First-principles data

## NbTi2 in P21/m
r²SCAN results
product of resistivity and electron mean free path along the least favourable axis: 24.5 ×10⁻¹⁶ Ω m²
current spin polarisation P: 2 %

## Cu3PO4 in P-43m
r²SCAN results
average Cu Bader charge: 0.72 e
average P Bader charge: 3.84 e
average O Bader charge: -1.50 e

## Pt4Co3V2 in C2/m
r²SCAN results
Fermi-level DOS projected onto V 3d orbitals (per eV per V atom): 1.15
Fermi-level DOS projected onto Co 3d orbitals (per eV per Co atom): 0.92
Fermi-level DOS projected onto Pt 5d orbitals (per eV per Pt atom): 0.31

## Ba2La(CO3)3F in P21/m
r²SCAN results
me* along b: 49 mₑ

## AgHgF3 in R3c
r²SCAN results
V/N: 14.6 Å3/atom

## AuCo2Y6 in Immm
r²SCAN results
Bader volume averaged over Y sites: 21.0 Å³
Bader volume averaged over Co sites: 27.2 Å³
Bader volume averaged over Au sites: 41.1 Å³

## Al9Cu3Mg in C2/m
r²SCAN results
average Mg Bader charge: 1.57 e
average Cu Bader charge: -1.50 e
average Al Bader charge: 0.33 e

## NiSc2Si2 in C2/m
r²SCAN results
Bader volume averaged over Sc sites: 11.3 Å³
Bader volume averaged over Ni sites: 15.8 Å³
Bader volume averaged over Si sites: 21.1 Å³

## C12OBr10 in P-1
r2SCAN+rVV10 results
closest C–O contact distance: 1.37 angstrom
C–C nearest-neighbor distance: 1.39 angstrom
closest C–Br contact distance: 1.87 angstrom

## C20H32O6 in C2
r2SCAN+rVV10 shifted to the HSE06 gap results
zero-frequency electronic refractive index: 1.60
electronic part of the relative permittivity (εel): 2.55
index of refraction at 589 nm: 1.61
birefringence in the long-wavelength limit: 0.117
optical anisotropy Δn (589 nm): 0.131
constringence: 49

## CuRuLa2N in P4/mmm
r²SCAN results
copper 3d occupation number per atom: 9.7
copper 3d band centre (filled states only, Fermi level at zero): -2.91 eV
nitrogen 2p occupation number per atom: 3.9
nitrogen 2p band centre (filled states only, Fermi level at zero): -4.89 eV

## ScLaSe3 in Pnma
r2SCAN+rVV10 results
Vzz(La): -3.57 ×10²¹ V/m²
lanthanum electric field gradient (EFG) asymmetry parameter: 0.69
absolute value of eQV_zz/h at the lanthanum nucleus: 17.8 MHz
max. NQR freq. (La): 3.62 MHz
Vzz(Sc): -1.76 ×10²¹ V/m²
scandium electric field gradient (EFG) asymmetry parameter: 0.74

## Ir2Pu in Fd-3m
r²SCAN results
Ir–Ir nearest-neighbor distance: 2.67 angstrom
closest Pu–Ir contact distance: 3.14 angstrom

## Sn2Te3 in Pnma
r2SCAN+rVV10 results
ratio of bulk to shear moduli (K/G): 1.52
longitudinal sound velocity vL: 2.54 km/s
transverse acoustic velocity: 1.50 km/s
Debye velocity: 1.66 km/s
characteristic Debye temperature Θ: 154 K
κL,min: 0.30 W/(m K)

## Sc2Ca2Si2O in I4/mmm
r²SCAN results
average Ca Bader charge: 1.39 e
average Sc Bader charge: 1.60 e
average Si Bader charge: -2.25 e
average O Bader charge: -1.50 e

## VTiSr2O6 in C2/m
r2SCAN+U results
titanium 3d occupation number per atom: 2.0
centre of gravity of the occupied Ti 3d states with respect to the top of the valence band: -4.72 eV
vanadium 3d occupation number per atom: 2.9
centre of gravity of the occupied V 3d states with respect to the top of the valence band: -4.05 eV
oxygen 2p occupation number per atom: 5.1
centre of gravity of the occupied O 2p states with respect to the top of the valence band: -3.74 eV

## Ir2RhFe in C2/m
r²SCAN results
formation energy from the elements: -0.11 eV atom⁻¹

## In9Ni2Ca in P6/mmm
r²SCAN results
absolute value of eQV_zz/h at the nickel nucleus: 3.96 MHz
max. NQR freq. (Ni): 1.98 MHz

## NaNp2Cl8 in P-1
HSE results
computed energy band gap: 0.42 eV

## V2DyPmO8 in I-4m2
r²SCAN results
energy spacing of the two uppermost valence bands: 0.02 eV

## PdNiAgF6 in P42nm
r2SCAN+U results
Bader volume averaged over Ag sites: 15.8 Å³
Bader volume averaged over Ni sites: 9.1 Å³
Bader volume averaged over Pd sites: 14.2 Å³
Bader volume averaged over F sites: 13.2 Å³

## Y3Ni4Sn4 in Immm
r²SCAN results
computed energy band gap: 0.00 eV

## ErIrGe in Pnma
r²SCAN results
ε2^inter(3 eV): 13
ε2^inter(5 eV): 9.5

## Ga2AuCu6 in Immm
r²SCAN results
gallium 4p occupation number per atom: 2.7
gallium 4p band centre (filled states only, Fermi level at zero): -3.74 eV